Simulation summary

DFT-PBEsol predicts that LaPbSbO6 (space group P312) (at 20 GPa) has a frequency of the lowest Γ-point optical mode (negative values denote imaginary frequencies) of -90.68 cm⁻¹, a mean clamped-ion dielectric constant of 4.471, a static refractive index n(0) averaged over directions of 2.115 and a Δn (n_e − n_o) of -0.148. DFT-PBEsol gives ordered Ga₂Te₁.₅Se₁.₅ (space group P1) (at 2 GPa) a frequency of the lowest Γ-point optical mode (negative values denote imaginary frequencies) of 42.37 cm⁻¹. DFT-PBEsol gives PtScP (space group F4̄3m) a frequency of the lowest Γ-point optical mode (negative values denote imaginary frequencies) of 198.4 cm⁻¹. MACE-MPA-0 (machine-learned potential) gives ordered Ta₀.₇₅Nb₀.₂₅SbO (space group P1) a frequency of the lowest Γ-point optical mode (negative values denote imaginary frequencies) of 48.33 cm⁻¹. GFN1-xTB (tight binding) gives InGa3P3As (space group Amm2) (-1% uniaxial strain along [001]) a frequency of the lowest Γ-point optical mode (negative values denote imaginary frequencies) of 49.24 cm⁻¹. r2SCAN+D3(BJ) gives ordered ZrS₀.₅Se₀.₅Te (space group P3m1) a frequency of the lowest Γ-point optical mode (negative values denote imaginary frequencies) of 16.03 cm⁻¹. DFT (LDA) gives Pt₅Ru (space group Cmmm) a frequency of the lowest Γ-point optical mode (negative values denote imaginary frequencies) of 105.7 cm⁻¹. DFT-PBEsol predicts that SrBiBS4 (space group C2/m) (+2.4% biaxial strain in the (100) plane, other dimensions held) has a frequency of the lowest Γ-point optical mode (negative values denote imaginary frequencies) of -36.80 cm⁻¹, a mean clamped-ion dielectric constant of 7.286 and a static refractive index n(0) averaged over directions of 2.699.